Relaxed structures from a DFT study of Ni at the Σ13 (320)[001] symmetric tilt grain boundary in fcc Cu

They can include metastable forms and reference structures, such as a clean host or a free molecule. Learned potentials proposed many of the starting structures, and made any amorphous part.

A slab (Cu149Ni), relaxed in r2SCAN with the first 24 atoms held:
150
Lattice="5.3635 6.4461 0 -5.3635 6.4461 0 0 0 37.28" pbc="T T F"
Cu 0.001 3.443 16.398
Cu -1.787 9.889 16.398
Cu 1.788 9.889 16.398
Cu 0.001 1.024 16.873
Cu -1.787 7.47 16.873
Cu 1.788 7.47 16.873
Cu -1.787 4.942 17.011
Cu 1.788 4.942 17.011
Cu 0.001 11.388 17.011
Cu -1.787 2.52 18.138
Cu 1.788 2.519 18.138
Cu -3.575 6.287 18.144
Cu 0.001 6.287 18.144
Cu 3.576 6.287 18.144
Cu 0.001 8.966 18.138
Cu -1.787 4.937 19.281
Cu 1.788 4.937 19.281
Cu 0.001 11.383 19.281
Cu 0.001 1.023 19.424
Cu -1.787 7.469 19.424
Cu 1.788 7.469 19.424
Cu 0.001 3.444 19.907
Cu -1.787 9.89 19.907
Cu 1.788 9.89 19.907
Cu 0 1.488 6.524
Cu -1.784 7.934 6.524
Cu 1.79 7.936 6.533
Cu 1.79 5.462 6.948
Cu -1.782 5.467 6.952
Cu -0.003 11.913 6.952
Cu -1.791 2.974 7.383
Cu 1.79 2.979 7.364
Cu 0.007 9.419 7.383
Cu -3.574 6.934 7.837
Cu 0.007 6.941 7.846
Cu 3.573 6.941 7.847
Cu -3.574 4.438 8.293
Cu 0.003 4.447 8.288
Cu 3.577 4.447 8.288
Cu 0.005 2 8.876
Cu -1.789 8.446 8.876
Ni 1.79 8.45 8.859
Cu 1.79 5.97 9.348
Cu -1.788 5.955 9.353
Cu 0.004 12.401 9.354
Cu -1.795 3.475 9.828
Cu 1.789 3.485 9.829
Cu 0.01 9.92 9.828
Cu 0.009 7.452 10.345
Cu 3.569 7.453 10.345
Cu -3.575 7.448 10.353
Cu -3.575 4.962 10.803
Cu 0.001 4.962 10.797
Cu 3.577 4.962 10.797
Cu -0.001 2.487 11.337
Cu -1.785 8.933 11.337
Cu 1.789 8.928 11.321
Cu -0.002 0.014 11.824
Cu -1.784 6.46 11.824
Cu 1.789 6.458 11.824
Cu -1.789 3.964 12.284
Cu 1.788 3.964 12.287
Cu 0.002 10.41 12.284
Cu -3.575 7.952 12.853
Cu 0.002 7.95 12.852
Cu 3.575 7.95 12.852
Cu -3.575 5.464 13.26
Cu 0.001 5.461 13.259
Cu 3.577 5.461 13.259
Cu 0 2.972 13.835
Cu -1.786 9.418 13.835
Cu 1.789 9.417 13.828
Cu 0 0.527 14.321
Cu -1.786 6.973 14.321
Cu 1.789 6.973 14.319
Cu -1.788 4.44 14.703
Cu 1.789 4.441 14.704
Cu 0.002 10.887 14.703
Cu -3.575 8.464 15.411
Cu 0.001 8.464 15.412
Cu 3.575 8.464 15.413
Cu -3.575 5.968 15.691
Cu 0 5.968 15.692
Cu 3.576 5.967 15.692
Cu -3.575 5.969 20.596
Cu 0 5.968 20.596
Cu 3.577 5.968 20.596
Cu -3.575 8.463 20.883
Cu 0 8.463 20.884
Cu 3.576 8.463 20.884
Cu -1.787 4.442 21.593
Cu 1.789 4.442 21.593
Cu 0.001 10.888 21.593
Cu 0.001 0.527 21.972
Cu -1.787 6.973 21.972
Cu 1.789 6.973 21.971
Cu 0.001 2.973 22.46
Cu -1.787 9.419 22.46
Cu 1.789 9.419 22.46
Cu -3.574 5.462 23.027
Cu 0.001 5.462 23.027
Cu 3.577 5.462 23.027
Cu -3.574 7.952 23.443
Cu 0.002 7.951 23.444
Cu 3.577 7.951 23.443
Cu -1.787 3.964 24.016
Cu 1.789 3.964 24.016
Cu 0.001 10.41 24.016
Cu 0.001 0.014 24.469
Cu -1.787 6.46 24.469
Cu 1.789 6.46 24.469
Cu 0.001 2.486 24.959
Cu -1.787 8.932 24.959
Cu 1.789 8.932 24.959
Cu -3.575 4.964 25.486
Cu 0.001 4.964 25.486
Cu 3.577 4.964 25.486
Cu -3.574 7.453 25.945
Cu 0.001 7.452 25.945
Cu 3.577 7.452 25.945
Cu -1.786 3.476 26.482
Cu 1.789 3.477 26.482
Cu 0.001 9.923 26.482
Cu -1.786 5.961 26.953
Cu 1.789 5.961 26.953
Cu 0.002 12.408 26.953
Cu 0.002 2.003 27.442
Cu -1.786 8.449 27.442
Cu 1.79 8.449 27.442
Cu -3.574 4.473 27.949
Cu 0.002 4.473 27.949
Cu 3.577 4.473 27.949
Cu -3.574 6.971 28.416
Cu 0.002 6.97 28.416
Cu 3.578 6.97 28.416
Cu -1.785 2.973 28.999
Cu 1.79 2.974 28.999
Cu 0.002 9.42 28.999
Cu -1.786 5.459 29.464
Cu 1.79 5.459 29.464
Cu 0.002 11.906 29.464
Cu 0.002 1.507 29.915
Cu -1.786 7.953 29.915
Cu 1.79 7.953 29.915
Cu 0.002 3.989 30.352
Cu -1.785 10.435 30.352
Cu 1.79 10.435 30.351
Cu -3.573 6.468 30.772
Cu 0.002 6.468 30.772
Cu 3.578 6.468 30.772

A slab (Cu149Ni), relaxed in r2SCAN with the first 24 atoms held:
150
Lattice="5.3635 6.4461 0 -5.3635 6.4461 0 0 0 37.28" pbc="T T F"
Cu 0.001 3.443 16.398
Cu -1.787 9.889 16.398
Cu 1.788 9.889 16.398
Cu 0.001 1.024 16.873
Cu -1.787 7.47 16.873
Cu 1.788 7.47 16.873
Cu -1.787 4.942 17.011
Cu 1.788 4.942 17.011
Cu 0.001 11.388 17.011
Cu -1.787 2.52 18.138
Cu 1.788 2.519 18.138
Cu -3.575 6.287 18.144
Cu 0.001 6.287 18.144
Cu 3.576 6.287 18.144
Cu 0.001 8.966 18.138
Cu -1.787 4.937 19.281
Cu 1.788 4.937 19.281
Cu 0.001 11.383 19.281
Cu 0.001 1.023 19.424
Cu -1.787 7.469 19.424
Cu 1.788 7.469 19.424
Cu 0.001 3.444 19.907
Cu -1.787 9.89 19.907
Cu 1.788 9.89 19.907
Cu 0.002 1.497 6.51
Cu -1.786 7.943 6.51
Cu 1.79 7.943 6.51
Cu -1.786 5.475 6.94
Cu 1.789 5.475 6.94
Cu 0.002 11.921 6.94
Cu -1.786 2.986 7.36
Cu 1.79 2.986 7.36
Cu 0.002 9.432 7.36
Cu -3.574 6.944 7.829
Cu 0.002 6.944 7.829
Cu 3.577 6.944 7.829
Cu -3.574 4.456 8.282
Cu 0.002 4.456 8.282
Cu 3.577 4.456 8.282
Cu 0.002 2.006 8.866
Cu -1.786 8.452 8.866
Cu 1.79 8.452 8.867
Cu -1.786 5.962 9.347
Cu 1.789 5.962 9.347
Cu 0.002 12.408 9.347
Cu -1.787 3.485 9.825
Cu 1.789 3.485 9.825
Cu 0.001 9.931 9.825
Cu -3.575 7.45 10.347
Cu 0.001 7.45 10.347
Cu 3.577 7.45 10.347
Cu -3.575 4.963 10.797
Cu 0.001 4.963 10.797
Cu 3.577 4.963 10.797
Cu 0.001 2.487 11.333
Cu -1.787 8.933 11.333
Cu 1.789 8.934 11.334
Cu 0.001 0.013 11.824
Cu -1.787 6.459 11.824
Cu 1.789 6.459 11.824
Cu -1.787 3.963 12.285
Cu 1.788 3.964 12.284
Cu 0 10.409 12.285
Cu 0.001 7.951 12.85
Cu -3.575 7.951 12.85
Cu 3.577 7.951 12.85
Cu -3.575 5.461 13.259
Cu 0.001 5.461 13.259
Cu 3.576 5.461 13.259
Cu 0.001 2.972 13.834
Cu -1.787 9.418 13.834
Cu 1.789 9.418 13.834
Cu 0.001 0.527 14.32
Cu -1.787 6.973 14.32
Cu 1.789 6.973 14.32
Cu -1.787 4.44 14.703
Cu 1.789 4.441 14.703
Cu 0.001 10.886 14.703
Cu -3.575 8.463 15.411
Cu 0.001 8.464 15.411
Cu 3.576 8.464 15.411
Cu -3.575 5.968 15.691
Cu 0.001 5.968 15.691
Cu 3.576 5.968 15.692
Cu -3.575 5.969 20.597
Cu 0.001 5.968 20.596
Cu 3.576 5.968 20.596
Cu -3.575 8.464 20.884
Cu 0.001 8.464 20.882
Cu 3.576 8.464 20.882
Cu -1.788 4.443 21.593
Cu 1.789 4.443 21.593
Cu 0.002 10.889 21.593
Cu 0.001 0.528 21.972
Cu -1.787 6.974 21.972
Cu 1.789 6.974 21.971
Cu 0 2.974 22.459
Cu -1.786 9.42 22.459
Cu 1.789 9.42 22.46
Cu -3.575 5.463 23.033
Cu 0 5.463 23.027
Cu 3.578 5.463 23.027
Cu -3.574 7.954 23.443
Cu 0.001 7.953 23.443
Cu 3.577 7.953 23.443
Cu -1.788 3.965 24.015
Cu 1.789 3.966 24.015
Cu 0.003 10.411 24.015
Cu 0.002 0.016 24.468
Cu -1.788 6.462 24.468
Cu 1.789 6.461 24.467
Cu -0.001 2.489 24.959
Cu -1.785 8.935 24.959
Cu 1.789 8.933 24.957
Cu -3.575 4.963 25.5
Cu 0 4.966 25.485
Cu 3.578 4.965 25.485
Cu -3.574 7.454 25.942
Cu 0.001 7.454 25.943
Cu 3.577 7.454 25.944
Cu -1.794 3.481 26.483
Cu 1.789 3.476 26.479
Cu 0.009 9.927 26.483
Cu 1.79 5.963 26.948
Cu -1.792 5.955 26.951
Cu 0.007 12.401 26.951
Cu 0.003 2.001 27.437
Cu -1.787 8.447 27.437
Cu 1.79 8.457 27.44
Ni -3.574 4.469 27.946
Cu 0.003 4.472 27.943
Cu 3.576 4.472 27.943
Cu -3.574 6.955 28.404
Cu 0.004 6.968 28.407
Cu 3.576 6.968 28.408
Cu -1.794 2.977 28.978
Cu 1.79 2.967 28.995
Cu 0.011 9.423 28.978
Cu -1.796 5.454 29.443
Cu 0.013 11.899 29.443
Cu 1.79 5.452 29.459
Cu -0.002 1.502 29.903
Cu -1.781 7.948 29.903
Cu 1.79 7.944 29.909
Cu -0.007 3.981 30.338
Cu -1.776 10.427 30.338
Cu 1.79 10.435 30.326
Cu -3.573 6.477 30.764
Cu -0.007 6.455 30.759
Cu 3.586 6.454 30.759

A slab (Cu149Ni), relaxed in r2SCAN with the first 24 atoms held:
150
Lattice="5.3635 6.4461 0 -5.3635 6.4461 0 0 0 37.28" pbc="T T F"
Cu 0.001 3.443 16.398
Cu -1.787 9.889 16.398
Cu 1.788 9.889 16.398
Cu 0.001 1.024 16.873
Cu -1.787 7.47 16.873
Cu 1.788 7.47 16.873
Cu -1.787 4.942 17.011
Cu 1.788 4.942 17.011
Cu 0.001 11.388 17.011
Cu -1.787 2.52 18.138
Cu 1.788 2.519 18.138
Cu -3.575 6.287 18.144
Cu 0.001 6.287 18.144
Cu 3.576 6.287 18.144
Cu 0.001 8.966 18.138
Cu -1.787 4.937 19.281
Cu 1.788 4.937 19.281
Cu 0.001 11.383 19.281
Cu 0.001 1.023 19.424
Cu -1.787 7.469 19.424
Cu 1.788 7.469 19.424
Cu 0.001 3.444 19.907
Cu -1.787 9.89 19.907
Cu 1.788 9.89 19.907
Cu 0.001 1.496 6.51
Cu -1.786 7.943 6.51
Cu 1.789 7.943 6.51
Cu -1.787 5.475 6.94
Cu 1.789 5.475 6.94
Cu 0.001 11.921 6.94
Cu -1.786 2.986 7.36
Cu 1.789 2.986 7.36
Cu 0.001 9.432 7.36
Cu -3.574 6.944 7.829
Cu 0.002 6.944 7.829
Cu 3.577 6.944 7.829
Cu -3.574 4.456 8.282
Cu 0.001 4.456 8.282
Cu 3.577 4.456 8.282
Cu 0.001 2.006 8.866
Cu -1.787 8.452 8.866
Cu 1.789 8.452 8.866
Cu -1.787 5.961 9.347
Cu 1.789 5.961 9.347
Cu 0.001 12.407 9.347
Cu -1.787 3.485 9.825
Cu 1.789 3.485 9.825
Cu 0.001 9.931 9.825
Cu -3.575 7.449 10.347
Cu 0.001 7.449 10.347
Cu 3.576 7.449 10.347
Cu -3.575 4.963 10.797
Cu 0.001 4.963 10.797
Cu 3.576 4.963 10.797
Cu 0.001 2.487 11.333
Cu -1.787 8.933 11.334
Cu 1.788 8.933 11.333
Cu 0 0.013 11.824
Cu -1.787 6.459 11.824
Cu 1.788 6.459 11.824
Cu -1.787 3.963 12.284
Cu 1.788 3.963 12.284
Cu 0 10.409 12.284
Cu -3.575 7.951 12.85
Cu 0.001 7.951 12.85
Cu 3.576 7.951 12.85
Cu -3.575 5.461 13.259
Cu 0.001 5.461 13.259
Cu 3.576 5.461 13.259
Cu 0.001 2.972 13.834
Cu -1.787 9.418 13.834
Cu 1.789 9.418 13.834
Cu 0.001 0.527 14.32
Cu -1.787 6.973 14.319
Cu 1.788 6.973 14.32
Cu -1.787 4.44 14.703
Cu 1.789 4.44 14.703
Cu 0.001 10.887 14.703
Cu -3.575 8.464 15.411
Cu 0 8.463 15.41
Cu 3.576 8.463 15.411
Cu -3.575 5.968 15.691
Cu 0 5.968 15.691
Cu 3.576 5.968 15.692
Cu -3.575 5.968 20.596
Cu 0 5.968 20.595
Cu 3.577 5.968 20.595
Cu -3.575 8.464 20.882
Cu 0.001 8.463 20.882
Cu 3.576 8.463 20.882
Cu -1.787 4.441 21.593
Cu 1.789 4.442 21.593
Cu 0.001 10.888 21.593
Cu 0.001 0.528 21.971
Cu -1.786 6.974 21.971
Cu 1.789 6.974 21.97
Cu 0.001 2.973 22.459
Cu -1.786 9.419 22.459
Cu 1.789 9.418 22.463
Cu -3.574 5.464 23.027
Cu 0.001 5.462 23.027
Cu 3.578 5.463 23.027
Cu -3.574 7.953 23.443
Cu 0.003 7.951 23.444
Cu 3.576 7.951 23.444
Cu -1.788 3.964 24.015
Cu 1.789 3.964 24.015
Cu 0.002 10.411 24.015
Cu -0.001 0.015 24.468
Cu -1.784 6.461 24.468
Cu 1.789 6.459 24.464
Cu -0.001 2.486 24.958
Cu -1.785 8.932 24.958
Cu 1.789 8.931 24.967
Cu -3.575 4.965 25.483
Cu 0.001 4.964 25.485
Cu 3.577 4.964 25.485
Cu -3.574 7.451 25.941
Cu 0.01 7.455 25.946
Cu 3.568 7.455 25.946
Cu -1.794 3.468 26.479
Cu 1.79 3.476 26.479
Cu 0.009 9.913 26.48
Cu -1.785 5.957 26.948
Cu 1.79 5.968 26.95
Cu 0.001 12.403 26.947
Cu 0.001 1.997 27.435
Cu -1.785 8.443 27.435
Ni 1.79 8.445 27.43
Cu -3.574 4.457 27.938
Cu 0.002 4.466 27.942
Cu 3.578 4.466 27.942
Cu -3.574 6.961 28.408
Cu 0.011 6.967 28.402
Cu 3.569 6.967 28.402
Cu -1.798 2.962 28.977
Cu 1.79 2.96 28.994
Cu 0.015 9.407 28.977
Cu 1.79 5.441 29.456
Cu -1.786 5.453 29.454
Cu 0.003 11.899 29.453
Cu -0.008 1.496 29.904
Cu -1.775 7.942 29.904
Cu 1.79 7.939 29.883
Cu -0.009 3.974 30.336
Cu -1.774 10.42 30.336
Cu 1.79 10.432 30.343
Cu -3.573 6.463 30.762
Cu 0.01 6.454 30.762
Cu 3.57 6.454 30.762

A slab (Cu149Ni), relaxed in r2SCAN with the first 24 atoms held:
150
Lattice="5.3635 6.4461 0 -5.3635 6.4461 0 0 0 37.28" pbc="T T F"
Cu 0.001 3.443 16.398
Cu -1.787 9.889 16.398
Cu 1.788 9.889 16.398
Cu 0.001 1.024 16.873
Cu -1.787 7.47 16.873
Cu 1.788 7.47 16.873
Cu -1.787 4.942 17.011
Cu 1.788 4.942 17.011
Cu 0.001 11.388 17.011
Cu -1.787 2.52 18.138
Cu 1.788 2.519 18.138
Cu -3.575 6.287 18.144
Cu 0.001 6.287 18.144
Cu 3.576 6.287 18.144
Cu 0.001 8.966 18.138
Cu -1.787 4.937 19.281
Cu 1.788 4.937 19.281
Cu 0.001 11.383 19.281
Cu 0.001 1.023 19.424
Cu -1.787 7.469 19.424
Cu 1.788 7.469 19.424
Cu 0.001 3.444 19.907
Cu -1.787 9.89 19.907
Cu 1.788 9.89 19.907
Cu -0.001 1.498 6.51
Cu -1.789 7.944 6.51
Cu 1.787 7.945 6.51
Cu -1.788 5.476 6.94
Cu 1.787 5.476 6.94
Cu -0.002 11.923 6.94
Cu -1.788 2.987 7.36
Cu 1.787 2.987 7.36
Cu 0 9.433 7.36
Cu -3.576 6.945 7.829
Cu 0 6.946 7.829
Cu 3.575 6.946 7.829
Cu -3.576 4.457 8.282
Cu 0 4.457 8.282
Cu 3.575 4.457 8.282
Cu 0 2.007 8.866
Cu -1.788 8.453 8.866
Cu 1.788 8.453 8.867
Cu -1.788 5.962 9.347
Cu 1.787 5.962 9.347
Cu 0 12.408 9.347
Cu -1.788 3.486 9.825
Cu 1.787 3.486 9.825
Cu -0.001 9.932 9.825
Cu -0.001 7.45 10.347
Cu -3.576 7.45 10.347
Cu 3.575 7.45 10.347
Cu -3.576 4.963 10.798
Cu -0.001 4.963 10.798
Cu 3.575 4.964 10.798
Cu -0.001 2.487 11.333
Cu -1.789 8.933 11.333
Cu 1.787 8.934 11.334
Cu 0 0.013 11.824
Cu -1.788 6.459 11.824
Cu 1.787 6.46 11.824
Cu -1.788 3.963 12.285
Cu 1.787 3.963 12.285
Cu -0.001 10.41 12.284
Cu 0 7.951 12.85
Cu -3.576 7.951 12.85
Cu 3.576 7.951 12.85
Cu -3.576 5.461 13.26
Cu 0 5.461 13.259
Cu 3.575 5.461 13.26
Cu 0 2.972 13.834
Cu -1.788 9.418 13.834
Cu 1.788 9.418 13.834
Cu 0 0.526 14.32
Cu -1.788 6.973 14.32
Cu 1.788 6.973 14.32
Cu -1.787 4.441 14.703
Cu 1.788 4.44 14.703
Cu 0.001 10.887 14.703
Cu -3.575 8.463 15.411
Cu 0 8.464 15.411
Cu 3.576 8.463 15.411
Cu -3.575 5.968 15.692
Cu 0 5.968 15.692
Cu 3.576 5.968 15.692
Cu -3.575 5.969 20.596
Cu 0.001 5.968 20.596
Cu 3.576 5.968 20.596
Cu -3.575 8.464 20.882
Cu 0.001 8.464 20.883
Cu 3.576 8.463 20.883
Cu -1.787 4.442 21.593
Cu 1.789 4.442 21.593
Cu 0.001 10.888 21.593
Cu 0.001 0.528 21.972
Cu -1.786 6.973 21.972
Cu 1.789 6.973 21.972
Cu 0.001 2.972 22.46
Cu -1.787 9.419 22.459
Cu 1.789 9.419 22.46
Cu -3.575 5.463 23.027
Cu 0.001 5.462 23.028
Cu 3.577 5.463 23.027
Cu -3.573 7.952 23.443
Cu 0.001 7.952 23.444
Cu 3.576 7.952 23.443
Cu -1.787 3.965 24.016
Cu 1.789 3.965 24.016
Cu 0.001 10.411 24.015
Cu 0.001 0.015 24.468
Cu -1.786 6.46 24.468
Cu 1.788 6.46 24.469
Cu 0.001 2.488 24.959
Cu -1.786 8.934 24.959
Cu 1.788 8.934 24.959
Cu -3.574 4.966 25.486
Cu 0.001 4.964 25.488
Cu 3.575 4.966 25.486
Cu -3.573 7.454 25.943
Cu 0.001 7.454 25.947
Cu 3.575 7.454 25.943
Cu -1.788 3.478 26.484
Cu 1.79 3.478 26.484
Cu 0.001 9.924 26.478
Cu 0.001 12.409 26.948
Cu -1.785 5.961 26.954
Cu 1.788 5.961 26.955
Cu 0.001 2.005 27.438
Cu -1.786 8.447 27.443
Cu 1.788 8.447 27.442
Cu -3.58 4.477 27.948
Cu 3.583 4.477 27.949
Cu 0.001 4.472 27.954
Cu -3.579 6.966 28.41
Cu 0.001 6.965 28.42
Cu 3.582 6.966 28.411
Cu -1.796 2.974 29
Cu 1.799 2.975 29.001
Cu 0.002 9.419 28.986
Ni 0.002 11.914 29.413
Cu -1.798 5.453 29.47
Cu 1.8 5.454 29.472
Cu 0.002 1.5 29.896
Cu -1.793 7.943 29.916
Cu 1.796 7.942 29.916
Cu 0.001 3.981 30.346
Cu -1.746 10.44 30.344
Cu 1.75 10.44 30.344
Cu -3.614 6.447 30.761
Cu 3.618 6.446 30.761
Cu -0.001 6.457 30.769

A slab (Cu149Ni), relaxed in r2SCAN with the first 24 atoms held:
150
Lattice="5.3635 6.4461 0 -5.3635 6.4461 0 0 0 37.28" pbc="T T F"
Cu 0.001 3.443 16.398
Cu -1.787 9.889 16.398
Cu 1.788 9.889 16.398
Cu 0.001 1.024 16.873
Cu -1.787 7.47 16.873
Cu 1.788 7.47 16.873
Cu -1.787 4.942 17.011
Cu 1.788 4.942 17.011
Cu 0.001 11.388 17.011
Cu -1.787 2.52 18.138
Cu 1.788 2.519 18.138
Cu -3.575 6.287 18.144
Cu 0.001 6.287 18.144
Cu 3.576 6.287 18.144
Cu 0.001 8.966 18.138
Cu -1.787 4.937 19.281
Cu 1.788 4.937 19.281
Cu 0.001 11.383 19.281
Cu 0.001 1.023 19.424
Cu -1.787 7.469 19.424
Cu 1.788 7.469 19.424
Cu 0.001 3.444 19.907
Cu -1.787 9.89 19.907
Cu 1.788 9.89 19.907
Cu -0.001 1.498 6.509
Cu -1.789 7.944 6.51
Cu 1.787 7.945 6.51
Cu -1.788 5.476 6.94
Cu 1.787 5.476 6.94
Cu -0.002 11.923 6.94
Cu -1.788 2.987 7.36
Cu 1.787 2.987 7.36
Cu 0 9.433 7.36
Cu -3.576 6.945 7.829
Cu 0 6.946 7.829
Cu 3.575 6.946 7.829
Cu -3.576 4.457 8.282
Cu 0 4.457 8.282
Cu 3.575 4.457 8.282
Cu 0 2.007 8.866
Cu -1.788 8.453 8.866
Cu 1.788 8.453 8.866
Cu -1.788 5.962 9.347
Cu 1.787 5.962 9.347
Cu 0 12.408 9.347
Cu -1.788 3.486 9.825
Cu 1.787 3.486 9.824
Cu -0.001 9.932 9.825
Cu -0.001 7.45 10.347
Cu -3.576 7.45 10.347
Cu 3.575 7.45 10.347
Cu -3.576 4.963 10.798
Cu -0.001 4.963 10.798
Cu 3.575 4.964 10.798
Cu -0.001 2.487 11.333
Cu -1.789 8.933 11.333
Cu 1.787 8.934 11.334
Cu -0.001 0.013 11.824
Cu -1.788 6.459 11.824
Cu 1.787 6.459 11.824
Cu -1.788 3.963 12.285
Cu 1.787 3.963 12.284
Cu -0.001 10.41 12.284
Cu -3.576 7.951 12.85
Cu 0 7.951 12.85
Cu 3.575 7.951 12.85
Cu -3.576 5.461 13.259
Cu 0 5.461 13.259
Cu 3.576 5.461 13.26
Cu 0 2.972 13.834
Cu -1.788 9.418 13.834
Cu 1.788 9.418 13.834
Cu 0 0.527 14.32
Cu -1.788 6.973 14.32
Cu 1.788 6.973 14.32
Cu -1.787 4.441 14.703
Cu 1.788 4.44 14.703
Cu 0.001 10.887 14.703
Cu -3.575 8.464 15.411
Cu 0 8.464 15.411
Cu 3.576 8.464 15.411
Cu -3.575 5.968 15.692
Cu 0 5.968 15.692
Cu 3.576 5.968 15.692
Cu -3.575 5.968 20.595
Cu 0.001 5.968 20.596
Cu 3.576 5.968 20.595
Cu -3.575 8.463 20.883
Cu 0.001 8.464 20.883
Cu 3.576 8.463 20.883
Cu -1.786 4.442 21.593
Cu 1.788 4.442 21.593
Cu 0.001 10.889 21.593
Cu 0.001 0.527 21.972
Cu -1.787 6.973 21.971
Cu 1.789 6.973 21.971
Cu 0.001 2.972 22.46
Cu -1.786 9.419 22.459
Cu 1.789 9.419 22.459
Cu -3.574 5.463 23.027
Cu 0.001 5.462 23.028
Cu 3.576 5.463 23.027
Cu -3.574 7.951 23.443
Cu 0.001 7.952 23.443
Cu 3.577 7.952 23.443
Cu -1.787 3.964 24.016
Cu 1.789 3.964 24.016
Cu 0.001 10.411 24.017
Cu 0 0.015 24.468
Cu -1.786 6.46 24.468
Cu 1.788 6.46 24.468
Cu 0.001 2.487 24.96
Cu -1.787 8.933 24.959
Cu 1.788 8.933 24.959
Cu -3.575 4.966 25.485
Cu 0.001 4.964 25.487
Cu 3.576 4.965 25.486
Cu -3.572 7.454 25.945
Cu 0.002 7.453 25.942
Cu 3.574 7.454 25.946
Cu -1.789 3.476 26.483
Cu 1.791 3.475 26.484
Cu 0.001 9.923 26.484
Cu 0 12.411 26.948
Cu -1.785 5.96 26.951
Cu 1.788 5.959 26.952
Cu 0.001 2.003 27.442
Cu -1.778 8.451 27.444
Cu 1.782 8.451 27.443
Cu -3.581 4.471 27.945
Cu 3.583 4.469 27.947
Cu 0.002 4.469 27.951
Cu -3.57 6.97 28.41
Cu 0.003 6.972 28.412
Cu 3.572 6.969 28.412
Cu -1.795 2.968 29
Cu 1.797 2.969 29.003
Ni 0.004 9.423 28.961
Cu -1.792 5.45 29.458
Cu 1.794 5.449 29.464
Cu 0.003 11.898 29.454
Cu 0.001 1.5 29.904
Cu -1.76 7.955 29.903
Cu 1.764 7.952 29.907
Cu -0.002 3.981 30.347
Cu -1.75 10.419 30.339
Cu 1.758 10.421 30.338
Cu -0.002 6.45 30.767
Cu -3.565 6.47 30.76
Cu 3.572 6.467 30.761
